Simulation summary

Task: estimate the TASK on r2SCAN geometries result for rhombohedral (R3m) InGaZnO₄ in which 4% of the Ga is replaced by Zr ([Zr] = 4.9×10²⁰ cm⁻³) (non-SOC calculation, crystal with distinct Ga and Zn layers, ordered array of charge-neutral dopants, undoped lattice constants from r2SCAN) (remark: not checked against measurements).
Answer: height of the Fermi level above the conduction band bottom for rigid-band doping of the pure crystal to the same free-electron density 0.714 eV and rigid-band DOS at E_F of the host at the same n-type carrier concentration 1.2e+21 per eV per cm³